First-principles data

PbSe2 in I4/mcm, Lu substituting for Pb, 12.5% Lu by PBEsol => theoretical gap between filled and empty levels 0.000 eV
MgSn₂ in C2/m, no. 12 by PBEsol => density of states within about 0.2 eV of the Fermi level 0.440 states/eV per atom